r²SCAN+rVV10 run on Pd_1 on Au(100) finished: adatom–Au bond length (shortest) at the lowest-barrier diffusion transition state = 2.55 Å, adatom z coordinate at the saddle point of the easiest hop, with the clean surface's topmost atom at z = 0 = 1.88 Å, net Bader charge at the saddle point of the lowest-energy hopping path = 0.07 e, absolute value of the Hirshfeld-projected spin moment on the adatom, easiest-hop TS = 0.00 μ_B